We ran HISS on the (110) surface of Sc2RuCo (P4/mmm) (6.6 Å film) (remark: doubtful: it includes the strain energy of another functional's geometry) and found that its surface energy is 2.33 J/m².

When a (0001)-oriented surface of PdIr2Y4 (R-3m) (15.6 Å film) is calculated with r2SCAN, the surface energy is 0.99 J/m².

When the (001) surface of Ta6W5Ru (Immm) (6.8 Å film) is calculated with HSE06 (remark: doubtful: it includes the strain energy of another functional's geometry), the surface energy is 3.53 J/m².

When a (10-10)-oriented surface of Co3Fe (P-3m1) (10.6 Å film) is calculated with PBEsol (remark: doubtful), the surface energy is 2.85 J/m².

We ran PBEsol on a (10-11)-oriented surface of vanadium(III) sulfide (R-3c) (7.0 Å film) (remark: doubtful) and found that its surface energy is 1.33 J/m².

We ran SOGGA on a (10-10)-oriented surface of SnPtY (P-62m) (19.3 Å film) (remark: doubtful: it includes the strain energy of another functional's geometry) and found that its surface energy is 1.53 J/m².

When a (001)-oriented surface of PtIr (I41/amd) (11.6 Å film) is calculated with LDA (remark: doubtful: it includes the strain energy of another functional's geometry), the surface energy is 3.33 J/m².

We ran r2SCAN on a (11-20)-oriented surface of MgCa2O3 (P-3m1) (4.9 Å film) and found that its surface energy is 1.81 J/m².

When a (10-10)-oriented surface of PdY2As2 (P63mc) (7.4 Å film) is calculated with r2SCAN, the surface energy is 1.56 J/m².

We ran PBEsol on a (100)-oriented surface of Pd3Ca2 (P4/mbm) (10.5 Å film) and found that its surface energy is 1.09 J/m².

We ran SevenNet-0 (machine-learned potential) on the (010) surface of NiCu4Al2 (Cm) (7.1 Å film) and found that its surface energy is 1.54 J/m².

When a (010)-oriented surface of TiZrN (Pmmn) (10.3 Å film) is calculated with HSE06 (remark: doubtful: it includes the strain energy of another functional's geometry), the surface energy is 1.83 J/m².